First-principles data

GdErH2I4 in P-6m2, no. 187 / r2SCAN+rVV10 shifted to the HSE06 gap (remark: 4f levels left out) / optical absorption edge at 1 μm⁻¹ (direct transitions only): 4.21 eV / computed absorption onset relative to the band gap: 0.55 eV / optical absorption edge at 10 μm⁻¹ (direct transitions only): 4.71 eV / absorption coefficient at 589 nm from direct transitions: 0.00 per μm / theoretical maximum power conversion efficiency of a 0.5 μm thick solar cell from direct absorption: 0.1 %
LiZnH3 in P21/m / r2SCAN+rVV10 shifted to the HSE06 gap / optical absorption edge at 1 μm⁻¹ (direct transitions only): 4.57 eV / computed absorption onset relative to the band gap: 0.03 eV / optical absorption edge at 10 μm⁻¹ (direct transitions only): 5.27 eV / absorption coefficient at 589 nm from direct transitions: 0.00 per μm / theoretical maximum power conversion efficiency of a 0.5 μm thick solar cell from direct absorption: 0.0 %
KNaLiPS4 in I-4, no. 82 / r2SCAN shifted to the HSE06 gap / optical absorption edge at 1 μm⁻¹ (direct transitions only): 4.28 eV / computed absorption onset relative to the band gap: 0.48 eV / optical absorption edge at 10 μm⁻¹ (direct transitions only): 5.40 eV / absorption coefficient at 589 nm from direct transitions: 0.00 per μm / theoretical maximum power conversion efficiency of a 0.5 μm thick solar cell from direct absorption: 0.0 %
Rb3Co2H9 in P63/mmc / r2SCAN shifted to the HSE06 gap / optical absorption edge at 1 μm⁻¹ (direct transitions only): 4.03 eV / computed absorption onset relative to the band gap: 0.09 eV / optical absorption edge at 10 μm⁻¹ (direct transitions only): 6.22 eV / absorption coefficient at 589 nm from direct transitions: 0.00 per μm / theoretical maximum power conversion efficiency of a 0.5 μm thick solar cell from direct absorption: 0.0 %
C4H14Cl4N2Pd in P2_1/c, no. 14 / r2SCAN+rVV10 shifted to the HSE06 gap / optical absorption edge at 1 μm⁻¹ (direct transitions only): 2.93 eV / computed absorption onset relative to the band gap: 0.03 eV / optical absorption edge at 10 μm⁻¹ (direct transitions only): 2.93 eV / absorption coefficient at 589 nm from direct transitions: 0.00 per μm / theoretical maximum power conversion efficiency of a 0.5 μm thick solar cell from direct absorption: 5.4 %
ordered Mg0.5Cd0.5CoF4 in Cmmm, no. 65 / r2SCAN+U shifted to the HSE06 gap / optical absorption edge at 1 μm⁻¹ (direct transitions only): 5.84 eV / computed absorption onset relative to the band gap: 1.35 eV / optical absorption edge at 10 μm⁻¹ (direct transitions only): 7.03 eV / absorption coefficient at 589 nm from direct transitions: 0.00 per μm / theoretical maximum power conversion efficiency of a 0.5 μm thick solar cell from direct absorption: 0.0 %
Cs4Pr3BiS8 in R-3m, no. 166 / r2SCAN+rVV10 shifted to the HSE06 gap (remark: 4f levels left out) / optical absorption edge at 1 μm⁻¹ (direct transitions only): 3.36 eV / computed absorption onset relative to the band gap: 0.45 eV / optical absorption edge at 10 μm⁻¹ (direct transitions only): 3.76 eV / absorption coefficient at 589 nm from direct transitions: 0.00 per μm / theoretical maximum power conversion efficiency of a 0.5 μm thick solar cell from direct absorption: 1.8 %
Li4Tb3ErS8 in R-3m, no. 166 / r2SCAN shifted to the HSE06 gap (remark: 4f levels left out) / optical absorption edge at 1 μm⁻¹ (direct transitions only): 3.79 eV / computed absorption onset relative to the band gap: 0.98 eV / optical absorption edge at 10 μm⁻¹ (direct transitions only): 3.86 eV / absorption coefficient at 589 nm from direct transitions: 0.00 per μm / theoretical maximum power conversion efficiency of a 0.5 μm thick solar cell from direct absorption: 0.3 %
LiAcOTe in P4/nmm, no. 129 / r2SCAN shifted to the HSE06 gap / optical absorption edge at 1 μm⁻¹ (direct transitions only): 3.84 eV / computed absorption onset relative to the band gap: 0.73 eV / optical absorption edge at 10 μm⁻¹ (direct transitions only): 4.11 eV / absorption coefficient at 589 nm from direct transitions: 0.00 per μm / theoretical maximum power conversion efficiency of a 0.5 μm thick solar cell from direct absorption: 0.3 %
CaBi2ZrO6 in R3, no. 146 / r2SCAN shifted to the HSE06 gap / optical absorption edge at 1 μm⁻¹ (direct transitions only): 4.40 eV / computed absorption onset relative to the band gap: 0.09 eV / optical absorption edge at 10 μm⁻¹ (direct transitions only): 4.45 eV / absorption coefficient at 589 nm from direct transitions: 0.00 per μm / theoretical maximum power conversion efficiency of a 0.5 μm thick solar cell from direct absorption: 0.0 %
C8H7ClO2S in P21/c / r2SCAN+rVV10 shifted to the HSE06 gap / optical absorption edge at 1 μm⁻¹ (direct transitions only): 4.10 eV / computed absorption onset relative to the band gap: 0.13 eV / optical absorption edge at 10 μm⁻¹ (direct transitions only): 4.53 eV / absorption coefficient at 589 nm from direct transitions: 0.00 per μm / theoretical maximum power conversion efficiency of a 0.5 μm thick solar cell from direct absorption: 0.0 %
KNa2Cl3 in P-3m1, no. 164 / r2SCAN shifted to the HSE06 gap / optical absorption edge at 1 μm⁻¹ (direct transitions only): 6.46 eV / computed absorption onset relative to the band gap: 0.03 eV / optical absorption edge at 10 μm⁻¹ (direct transitions only): 7.14 eV / absorption coefficient at 589 nm from direct transitions: 0.00 per μm / theoretical maximum power conversion efficiency of a 0.5 μm thick solar cell from direct absorption: 0.0 %
C10H13NO5 in P-1 / r2SCAN+rVV10 shifted to the HSE06 gap / optical absorption edge at 1 μm⁻¹ (direct transitions only): 3.49 eV / computed absorption onset relative to the band gap: 0.10 eV / optical absorption edge at 10 μm⁻¹ (direct transitions only): 3.68 eV / absorption coefficient at 589 nm from direct transitions: 0.00 per μm / theoretical maximum power conversion efficiency of a 0.5 μm thick solar cell from direct absorption: 1.2 %
YMn2AlO2(BO3)2 in Pc, no. 7 / r2SCAN+U shifted to the HSE06 gap / optical absorption edge at 1 μm⁻¹ (direct transitions only): 5.17 eV / computed absorption onset relative to the band gap: 1.00 eV / optical absorption edge at 10 μm⁻¹ (direct transitions only): 6.62 eV / absorption coefficient at 589 nm from direct transitions: 0.00 per μm / theoretical maximum power conversion efficiency of a 0.5 μm thick solar cell from direct absorption: 0.0 %
LiSbTeO6 in P-31c, no. 163 / r2SCAN shifted to the HSE06 gap / optical absorption edge at 1 μm⁻¹ (direct transitions only): 4.71 eV / computed absorption onset relative to the band gap: 0.38 eV / optical absorption edge at 10 μm⁻¹ (direct transitions only): 5.63 eV / absorption coefficient at 589 nm from direct transitions: 0.00 per μm / theoretical maximum power conversion efficiency of a 0.5 μm thick solar cell from direct absorption: 0.0 %
RbTbMo2O8 in P-3m1, no. 164 / r2SCAN shifted to the HSE06 gap (remark: 4f levels left out) / optical absorption edge at 1 μm⁻¹ (direct transitions only): 5.63 eV / computed absorption onset relative to the band gap: 0.08 eV / optical absorption edge at 10 μm⁻¹ (direct transitions only): 5.76 eV / absorption coefficient at 589 nm from direct transitions: 0.00 per μm / theoretical maximum power conversion efficiency of a 0.5 μm thick solar cell from direct absorption: 0.0 %
Rb2GaB5O10·4H2O in C2221 / r2SCAN shifted to the HSE06 gap / optical absorption edge at 1 μm⁻¹ (direct transitions only): 7.34 eV / computed absorption onset relative to the band gap: 0.47 eV / optical absorption edge at 10 μm⁻¹ (direct transitions only): 8.21 eV / absorption coefficient at 589 nm from direct transitions: 0.00 per μm / theoretical maximum power conversion efficiency of a 0.5 μm thick solar cell from direct absorption: 0.0 %
SrYAlS4 in P2_1/m, no. 11 / r2SCAN shifted to the HSE06 gap / optical absorption edge at 1 μm⁻¹ (direct transitions only): 3.77 eV / computed absorption onset relative to the band gap: 1.11 eV / optical absorption edge at 10 μm⁻¹ (direct transitions only): 4.22 eV / absorption coefficient at 589 nm from direct transitions: 0.00 per μm / theoretical maximum power conversion efficiency of a 0.5 μm thick solar cell from direct absorption: 0.9 %
BiFeO3 (BFO) in R-3, no. 148 / r2SCAN+U shifted to the HSE06 gap / optical absorption edge at 1 μm⁻¹ (direct transitions only): 3.35 eV / computed absorption onset relative to the band gap: 0.16 eV / optical absorption edge at 10 μm⁻¹ (direct transitions only): 3.98 eV / absorption coefficient at 589 nm from direct transitions: 0.00 per μm / theoretical maximum power conversion efficiency of a 0.5 μm thick solar cell from direct absorption: 1.9 %
ZnPSeS2 in C2/m, no. 12 / r2SCAN+rVV10 shifted to the HSE06 gap / optical absorption edge at 1 μm⁻¹ (direct transitions only): 3.35 eV / computed absorption onset relative to the band gap: 0.56 eV / optical absorption edge at 10 μm⁻¹ (direct transitions only): 3.87 eV / absorption coefficient at 589 nm from direct transitions: 0.00 per μm / theoretical maximum power conversion efficiency of a 0.5 μm thick solar cell from direct absorption: 1.9 %
K2TeF6 in P4_2/mnm, no. 136 / r2SCAN shifted to the HSE06 gap / optical absorption edge at 1 μm⁻¹ (direct transitions only): 5.52 eV / computed absorption onset relative to the band gap: 0.01 eV / optical absorption edge at 10 μm⁻¹ (direct transitions only): 5.52 eV / absorption coefficient at 589 nm from direct transitions: 0.00 per μm / theoretical maximum power conversion efficiency of a 0.5 μm thick solar cell from direct absorption: 0.0 %
Li4AlCr3O8 in P-1, no. 2 / r2SCAN+U shifted to the HSE06 gap / optical absorption edge at 1 μm⁻¹ (direct transitions only): 5.26 eV / computed absorption onset relative to the band gap: 0.11 eV / optical absorption edge at 10 μm⁻¹ (direct transitions only): 5.58 eV / absorption coefficient at 589 nm from direct transitions: 0.00 per μm / theoretical maximum power conversion efficiency of a 0.5 μm thick solar cell from direct absorption: 0.0 %
NaNd(SO4)2 in P-1 / r2SCAN shifted to the HSE06 gap (remark: 4f levels left out) / optical absorption edge at 1 μm⁻¹ (direct transitions only): 7.70 eV / computed absorption onset relative to the band gap: 0.17 eV / optical absorption edge at 10 μm⁻¹ (direct transitions only): 8.21 eV / absorption coefficient at 589 nm from direct transitions: 0.00 per μm / theoretical maximum power conversion efficiency of a 0.5 μm thick solar cell from direct absorption: 0.0 %
Ba3P2S8 (barium orthothiophosphate) in P2_1/c, no. 14 / r2SCAN+rVV10 shifted to the HSE06 gap / optical absorption edge at 1 μm⁻¹ (direct transitions only): 3.76 eV / computed absorption onset relative to the band gap: 0.54 eV / optical absorption edge at 10 μm⁻¹ (direct transitions only): 4.29 eV / absorption coefficient at 589 nm from direct transitions: 0.00 per μm / theoretical maximum power conversion efficiency of a 0.5 μm thick solar cell from direct absorption: 0.5 %
C11H12O5N2 in P1, no. 1 / r2SCAN+rVV10 shifted to the HSE06 gap / optical absorption edge at 1 μm⁻¹ (direct transitions only): 3.73 eV / computed absorption onset relative to the band gap: 0.04 eV / optical absorption edge at 10 μm⁻¹ (direct transitions only): 3.78 eV / absorption coefficient at 589 nm from direct transitions: 0.00 per μm / theoretical maximum power conversion efficiency of a 0.5 μm thick solar cell from direct absorption: 0.4 %
K5NpO6 in C2/m, no. 12 / r2SCAN shifted to the HSE06 gap + SOC / optical absorption edge at 1 μm⁻¹ (direct transitions only): 3.44 eV / computed absorption onset relative to the band gap: 0.43 eV / optical absorption edge at 10 μm⁻¹ (direct transitions only): 4.63 eV / absorption coefficient at 589 nm from direct transitions: 0.00 per μm / theoretical maximum power conversion efficiency of a 0.5 μm thick solar cell from direct absorption: 2.1 %
Cu3FeCmTi3O12 in R-3, no. 148 / r2SCAN+U shifted to the HSE06 gap / optical absorption edge at 1 μm⁻¹ (direct transitions only): 2.97 eV / computed absorption onset relative to the band gap: 0.16 eV / optical absorption edge at 10 μm⁻¹ (direct transitions only): 3.30 eV / absorption coefficient at 589 nm from direct transitions: 0.00 per μm / theoretical maximum power conversion efficiency of a 0.5 μm thick solar cell from direct absorption: 4.9 %
Gd2SiO4Te in Pbcm, no. 57 / r2SCAN shifted to the HSE06 gap / optical absorption edge at 1 μm⁻¹ (direct transitions only): 2.83 eV / computed absorption onset relative to the band gap: 0.01 eV / optical absorption edge at 10 μm⁻¹ (direct transitions only): 3.89 eV / absorption coefficient at 589 nm from direct transitions: 0.00 per μm / theoretical maximum power conversion efficiency of a 0.5 μm thick solar cell from direct absorption: 6.5 %
Rb3TlMn2Br8 in P-3m1 / r2SCAN+U+rVV10 shifted to the HSE06 gap / optical absorption edge at 1 μm⁻¹ (direct transitions only): 4.49 eV / computed absorption onset relative to the band gap: 0.05 eV / optical absorption edge at 10 μm⁻¹ (direct transitions only): 4.51 eV / absorption coefficient at 589 nm from direct transitions: 0.00 per μm / theoretical maximum power conversion efficiency of a 0.5 μm thick solar cell from direct absorption: 0.0 %
Ti3TeO8 in P1, no. 1 / r2SCAN shifted to the HSE06 gap / optical absorption edge at 1 μm⁻¹ (direct transitions only): 4.83 eV / computed absorption onset relative to the band gap: 0.10 eV / optical absorption edge at 10 μm⁻¹ (direct transitions only): 4.90 eV / absorption coefficient at 589 nm from direct transitions: 0.00 per μm / theoretical maximum power conversion efficiency of a 0.5 μm thick solar cell from direct absorption: 0.0 %
Tl2HgReCl8 in P-1, no. 2 / r2SCAN+rVV10 shifted to the HSE06 gap / optical absorption edge at 1 μm⁻¹ (direct transitions only): 2.95 eV / computed absorption onset relative to the band gap: 0.17 eV / optical absorption edge at 10 μm⁻¹ (direct transitions only): 3.93 eV / absorption coefficient at 589 nm from direct transitions: 0.00 per μm / theoretical maximum power conversion efficiency of a 0.5 μm thick solar cell from direct absorption: 3.7 %
ABW-type LiZnPO4·H2O / r2SCAN shifted to the HSE06 gap / optical absorption edge at 1 μm⁻¹ (direct transitions only): 7.08 eV / computed absorption onset relative to the band gap: 0.86 eV / optical absorption edge at 10 μm⁻¹ (direct transitions only): 7.64 eV / absorption coefficient at 589 nm from direct transitions: 0.00 per μm / theoretical maximum power conversion efficiency of a 0.5 μm thick solar cell from direct absorption: 0.0 %